First-principles data

1. hydroxylated (101) face of α-cristobalite SiO2 with 4.9 OH nm⁻² present as single silanols, band of the antisymmetric C-H stretch of CH3 bonded to N (the higher in wavenumber of 2 such; 6 modes per cell) at the reacting site after the step Ge-O-H* + Hf(NMe2)4 → Ge-O-Hf(NMe2)3* + HNMe2 (earlier: GeCl4 binds at O-H and loses Cl as HCl, then H2O replaces the grafted group's Cl with OH, releasing HCl (three times)), slab model with a cell area of 1.6 nm²: r²SCAN+rVV10 (remark: the product may have lower forms) mean bond length ⟨r⟩ of the stretching bonds 1.094 angstrom, Cartesian IFC between the bonded atoms in the bond direction 29.3 eV/Å²
2. amorphous Si3N4 with 4.3 NH2 and 4.3 NH per nm², band of the Si-N stretch of NH bonded to Hf and Si (mixed with the bend of NH bonded to Hf and Si; one mode per cell) at the reacting site after the step N-H* + HfCl4 → N-HfCl3* + HCl, 1.2 nm² cell: DFT-PBEsol (remark: one small patch, and a learned potential made the glass; the product may have lower forms) mean bond length ⟨r⟩ of the stretching bonds 1.713 angstrom
3. Ru(0001) with a (2×2) O adlayer at quarter-monolayer coverage in hcp hollows, band of the antisymmetric W-F stretch of F bonded to W (one mode per cell) at the reacting site after the step WF6 → WF5* + F*, slab model with a cell area of 1.0 nm²: DFT-PBEsol (remark: the product may have lower forms) mean bond length ⟨r⟩ of the stretching bonds 1.837 angstrom
4. Au(111) (clean), band of the symmetric N-C stretch of CH3 bonded to N (one mode per cell) at the reacting site after the step SiMe3(NMe2) → SiMe3* + NMe2*, slab model with a cell area of 1.2 nm²: DFT-PBEsol (remark: the real surface's full reconstruction is left out; the product may have lower forms) mean bond length ⟨r⟩ of the stretching bonds 1.455 angstrom
5. hydroxylated α-Al2O3(0001) surface with 15.3 bridging OH groups per nm², band of the O-H stretch of OH bonded to two Al (the lower in wavenumber of 2 such; one mode per cell) at the reacting site before the step O-H* + Ru(EtCp)2 → O-Ru(EtCp)* + EtCpH, slab model with a cell area of 1.4 nm²: r²SCAN+rVV10 mean bond length ⟨r⟩ of the stretching bonds 0.961 angstrom, Cartesian IFC between the bonded atoms in the bond direction 49.2 eV/Å²
6. aminated monoclinic HfO2(001) with surface densities of 3.8 bridging NH2/nm² and 3.8 bridging OH/nm², band of the Mo-Cl stretch of Cl bonded to Mo (mixed with the skeletal bend at Hf bonded to N and six O; one mode per cell) at the reacting site after the step N-H* + MoO2Cl2 → N-MoO2Cl* + HCl, slab model with a cell area of 1.1 nm²: rev-vdW-DF2 (remark: the product may have lower forms) mean bond length ⟨r⟩ of the stretching bonds 2.359 angstrom
7. Al(111) (clean), band of the symmetric C-H stretch of CH2 bonded to C and Ru (2 modes per cell) at the reacting site after the step Ru(dmbd)(CO)3 → Ru(dmbd)(CO)2* + CO* (dmbd = 2,3-dimethylbutadiene), slab model with a cell area of 1.1 nm²: r²SCAN+rVV10 (remark: the product may have lower forms) mean bond length ⟨r⟩ of the stretching bonds 1.086 angstrom, Cartesian IFC between the bonded atoms in the bond direction 31.8 eV/Å²
8. amorphous InGaZnO4 surface carrying 6.9 × 10¹⁴ OH/cm², band of the O-H stretch of hydrogen-bonded OH bonded to two Zn (mixed with the O-H stretch of hydrogen-bonded OH bonded to In and Zn; one mode per cell) at the reacting site before the step O-H* + O-SiH2(NEt2)* → (O)2SiH2* + HNEt2 (earlier: SiH2(NEt2)2 binds at O-H and loses NEt2 as HNEt2), slab model with a cell area of 1.2 nm²: r²SCAN+rVV10 (remark: one small patch, and a learned potential made the glass) mean bond length ⟨r⟩ of the stretching bonds 0.971 angstrom, Cartesian IFC between the bonded atoms in the bond direction 45.8 eV/Å², contrib. of named motion to band 55 %, H···O hydrogen-bond length 2.19 angstrom
9. bare GaN(10-10), band of the O-H stretch of weakly hydrogen-bonded OH bonded to Ga (one mode per cell) at the reacting site after the step H2O(g) → OH* + H* (at two bonded surface atoms (bare Ga and bare N)), slab model with a cell area of 1.3 nm²: r²SCAN+rVV10 (remark: the product may have lower forms) mean bond length ⟨r⟩ of the stretching bonds 0.965 angstrom, Cartesian IFC between the bonded atoms in the bond direction 48.6 eV/Å², H···N hydrogen-bond length 2.59 angstrom
10. bare Mo(110), band of the antisymmetric Co-C stretch of CH bonded to two C and Co (one mode per cell) at the reacting site after the step CoCp(CO)2 → Co(C5H5)(CO)* + CO*, 1.1 nm² cell: r²SCAN+rVV10 (remark: the product may have lower forms) mean bond length ⟨r⟩ of the stretching bonds 2.078 angstrom, Cartesian IFC between the bonded atoms in the bond direction 5.0 eV/Å², contrib. of named motion to band 65 %
11. pristine Si(001)(2×1), band of the antisymmetric Si-C stretch of C bonded to four Si (mixed with the rock of SiH3 bonded to C; one mode per cell) at the reacting site after the step SiH4(g) → SiH3* + H* (at the two atoms of one dimer (bare Si and bare C)), slab model with a cell area of 2.4 nm²: DFT-PBEsol (remark: another conformer than in r2SCAN+rVV10; the product may have lower forms) mean bond length ⟨r⟩ of the stretching bonds 1.939 angstrom
12. bare Rh(111), band of the symmetric Mo-O stretch of O bonded to Mo and Rh (one mode per cell) at the reacting site before the step MoO2Cl* → MoO2* + Cl* (earlier: MoO2Cl2 dissociates at its bond to Cl), 1.0 nm² cell: rev-vdW-DF2 mean bond length ⟨r⟩ of the stretching bonds 1.771 angstrom
13. OH/H-terminated AlN(10-10) (one OH on each surface Al, one H on each surface N), band of the O-H stretch of weakly hydrogen-bonded OH bonded to Al and Mo (one mode per cell) at the reacting site after the step O-H* + MoO2Cl2 → O-MoO2Cl* + HCl, slab model with a cell area of 0.9 nm²: DFT-PBEsol (remark: the product may have lower forms) mean bond length ⟨r⟩ of the stretching bonds 0.981 angstrom
14. clean (-111) facet of m-ZrO2, band of the Hf-Cl stretch of Cl bonded to Hf (one mode per cell) at the reacting site after the step HfCl4 → HfCl3* + Cl*, slab model with a cell area of 1.3 nm²: DFT-PBEsol (remark: the product may have lower forms) mean bond length ⟨r⟩ of the stretching bonds 2.314 angstrom
15. Ir(111), with a quarter layer of O in fcc hollows (2×2), band of the symmetric Ir-O stretch of OH bonded to two Ir (one mode per cell) at the reacting site after the step Ru(EtCp)2 → C14H17Ru* + H* (Ru(EtCp)2 dissociates at a C-H bond of an ethyl's CH3), slab model with a cell area of 1.0 nm²: r²SCAN+rVV10 (remark: the product may have lower forms) mean bond length ⟨r⟩ of the stretching bonds 2.155 angstrom, Cartesian IFC between the bonded atoms in the bond direction 4.4 eV/Å²
16. hydroxyl-terminated bixbyite In2O3(111) with 3.4 bridging OH groups per square nanometer, band of the antisymmetric Si-C stretch of CH3 bonded to Si (mixed with the rock of CH3 bonded to Si; one mode per cell) at the reacting site after the step O-H* + SiMe3(NMe2) → O-SiMe3* + HNMe2, slab model with a cell area of 1.8 nm²: rev-vdW-DF2 (remark: the product may have lower forms) mean bond length ⟨r⟩ of the stretching bonds 1.880 angstrom